Simulation summary

OH-terminated amorphous Al₂O₃ (7.2 OH nm⁻²), surface Al atom (bonded to 4 O, and to N of the adsorbate; 1.7 Å below the adsorbate-free surface's top heavy atom) beside intact adsorbed SiMe2(NMe2)2, areal coverage of 0.90 per square nanometer; HSE06 ΔSCF on r2SCAN+rVV10 geometries (remark: its lab check passed, but had no case like this; one small patch, and a learned potential made the glass; the surface is metastable, as it has a lower form; its calibration, in a metal, may not carry over); Al 2p3/2 BE (vs. E_vac of the adsorbate-free surface, one-point calibration to experiment): 79.95 eV
amorphous In-Ga-Zn oxide (In:Ga:Zn = 2:1:1), Zn atom (bonded to 3 O; to 4 O without the defect; 1.54 Å from the defect) at an O vacancy (charge 0; the missing O was bonded to 2 Ga and 1 Zn; nearest metals Zn at 1.5 Å, Ga at 1.6 Å, Ga at 2.3 Å, Ga at 2.5 Å and Ga at 3.4 Å); r2SCAN meta-GGA (remark: not checked against measurements; a learned potential made the glass; with the core hole its sign may differ); Zn 1s XPS binding energy shift (initial-state approximation) referenced to the mean of all Zn sites in the defect-free film: 0.73 eV; Zn 1s BE shift (initial state only, same atom, defective minus pristine): 0.58 eV
amorphous InGaZnO4 (cooled at 270 K/ps), O atom (bonded to 2 In and 1 Zn; 3.63 Å from the defect) at an O vacancy holding one H (charge +1; as H on metal; the missing O was bonded to 2 In and 1 Zn; nearest metals Zn at 1.9 Å, In at 2.1 Å, In at 2.3 Å, Ga at 3.2 Å and Ga at 3.3 Å); r2SCAN meta-GGA (remark: not checked against measurements; a learned potential made the glass; without the cell's charged background, about 0.2 eV higher per unit of positive charge; with the core hole its sign may differ); O 1s XPS binding energy shift (initial-state approximation) referenced to the mean of all O sites in the defect-free film: -0.32 eV; O 1s BE shift (initial state only, same atom, defective minus pristine): 0.09 eV
polar orthorhombic HfO₂ (space group Pca2_1) with 6.25% of the cations replaced by Ta and 3.12% of the anions replaced by N, fully relaxed, one Hf₃₀Ta₂O₆₂N₂ SQS, lowest unconstrained polarization switching pathway found for 32 f.u.; r2SCAN meta-GGA (remark: not checked against measurements); switching barrier Eb: 66.2 meV per formula unit
H-covered Si(110), band of the Si-H stretch of SiH bonded to Ge and two Si (one mode per cell) at the reacting site after the step H* + H* → H2(g) (at two bonded surface atoms (Ge-H and Ge-H)), 1.3 nm² cell; DFT (PBEsol) (remark: the product may have lower forms); harmonic frequency ω: 2061 1/cm
(3 NH₂ + 1 NH₃) per 4 top Al atoms on AlN(0001), butanethiol adsorbed, supercell area of 1.00 nm²; r2SCAN+rVV10 (remark: the polar slab has an unscreened field); change in the cell's dipole moment on adsorption (positive if its positive end points outward): -0.11 e Å; zero-point vibrational energy correction to E_ads: 0.03 eV; entropy of adsorption in the harmonic approximation at 250 °C and 1 bar: -170 J/(mol K)
InAs (space group F-43m) doped with 5.6×10²⁰ cm⁻³ Cd occupying 3.12% of the In sublattice, periodic impurity array (q = 0), undoped r2SCAN+rVV10 latt. params., w/o SOC; LAK on r2SCAN geometries (remark: not checked against measurements); number of mobile holes per impurity atom: 1
decomposition of adsorbed CH₂CCC to adsorbed CH₂C and C2 over Ni/Si-terminated NiSi(111) with 13.0 preadsorbed silicon atoms per square nanometer, A = 1.16 nm²; rev-vdW-DF2 (remark: this method missed its lab check on clean surfaces' barriers; the surface itself rearranges); activation energy from the adsorbed reactant: 1.52 eV; activation barrier for the back reaction starting from separately adsorbed products: 1.20 eV